Te(tBu)2 adsorbed on α-cristobalite SiO2(101) with 4.9 single silanols per nm², molecularly adsorbed at 0.61 per nm² by ωB97M-V//r2SCAN+rVV10 (remark: the same calculation in r2SCAN+rVV10 missed its lab check) => adsorption energy (negative if bound) -0.84 eV